Calculated properties

HISS run on nitrogen incorporated in place of oxygen in an amorphous In-Ga-O network (In-to-Ga ratio of 1 to 5), at an O site with original Ga–O bond lengths of 1.84, 1.90 and 1.98 Å, EF at the CBM, referenced to ½N₂ and ½O₂ (remark: a learned potential made the glass; not checked against measurements, and a related check on crystals missed; one site in one model) finished: E^f (q = +1) = 5.95 eV
RPBE//rev-vdW-DF2 run on adsorbed Ta(HCl)(NH)Cl₂ species on the N-terminated (101̄1) facet of ε-phase TaN (remark: the same calculation in rev-vdW-DF2 missed its lab check; some starts fell apart, so it may be short-lived) finished: E_f (vs. Ta(s), HCl(g), NH₃(g), H₂(g)) = -4.40 eV